Calculated properties

HfO₂ containing an isolated titanium atom at chemical potential Δμ(O) = −2.8 eV / r²SCAN (Freysoldt) / relaxation energy of the first electron: 0.785 eV / optical depth of the first electron: 2.00 eV / binding energy: 0.000 eV